Computed values

| Compound | Space group | System | Functional | Remark | Result |
|---|---|---|---|---|---|
| Ti3C2As | P63/mmc, No. 194 | Si_C, 1 in every 16 substituted | r²SCAN | - | a 3.196 Å; cell parameter along the c axis 16.91 Å; average distance from the dopant site to its 6 nearest neighbors 2.347 Å; change in cell volume per atom 2.255 % |
| RhPt | R-3m, No. 166 | - | r²SCAN | - | a 2.733 Å; cell parameter along the c axis 26.96 Å; crystallographic density Dx 17.02 g cm⁻³; average nearest-neighbor distance ⟨dNN⟩ 2.684 Å; minimum distance between any two atoms 2.634 Å |
| HfTe3Se | Ama2, No. 40 | - | DFT-LDA | doubtful: it includes the strain energy of another functional's geometry | formation energy -0.55 eV atom⁻¹ |
| Sn3Sb2As | I4/mmm, No. 139 | (110) facet, t_film = 12.0 Å | HSE12 | doubtful | workfunction 4.67 eV |
| Ru2PtAg | Cm, No. 8 | - | r²SCAN | - | N(E) within ~0.4 eV of EF 0.834 states/eV per atom |
| laitakarite (Bi4Se3) | R-3m, No. 166 | Fe_Bi (3-fold site), 6.25% Fe doping | rVV10 | doubtful | total spin moment per cell 2.926 μB |
| Cu2HfAs2 | P-3m1, No. 164 | - | GGA-PBEsol | - | N(E) within ~0.4 eV of EF 0.202 states/eV per atom |
| Ba2YAg3Bi4 | P-4m2, No. 115 | neutral Y_Ba, cell size N_atoms = 30 | TM | - | N(E) within ~0.4 eV of EF 0.433 states/eV per atom |
| Zr2TiVS8 | P-3m1 | - | r2SCAN+D3(BJ) | - | a 3.520 Å; cell parameter along the c axis 22.89 Å |
| ScAsTe | Pnma, No. 62 | (010) facet, t_film = 9.7 Å | HISS | - | computed Eg 0.00 eV |
| CaAlSiH | P3m1, No. 156 | (11-20) facet, t_film = 10.3 Å | TASK | - | valence band maximum below the vacuum level 4.30 eV |
| AgSn4Sb5 | I4/mmm | neutral Ag-on-Sn antisite (site 1 of 2), 50-atom cell | r²SCAN | - | N(E) within ~0.4 eV of EF 0.461 states/eV per atom |
| TiTaSb | I4/mmm, No. 139 | - | r²SCAN | - | a 4.034 Å; cell parameter along the c axis 14.33 Å; crystallographic density Dx 9.982 g cm⁻³; average nearest-neighbor distance ⟨dNN⟩ 2.813 Å; minimum distance between any two atoms 2.793 Å |
| Sc4Pd2NiZn | R-3m | Cd substituting for Zn, 1 in 4 | HSE | doubtful: it includes the strain energy of another functional's geometry | ΔE_sub 0.31 eV |
| Ga3N2As | P63mc, No. 186 | neutral V_Ga (next to 3 N), cell size N_atoms = 48 | B3PW91 | - | computed ε(lowest unoccupied) − ε(highest occupied) 0.000 eV |
| WPt2Ni | I4/mmm | (100) surface, 3.8 Å film | HSE | - | N(E) within ~0.2 eV of EF 0.922 states/eV per atom |